Simulation summary

r²SCAN gives Mg3Cu2ZnSi2 (P3m1, no. 156) (in the unit cell of Mg3Ir2ZnSi2) a mean distance to the nearest neighbour of 2.551 Å and a mean distance from the Cu site to its 3 nearest neighbours of 2.405 Å.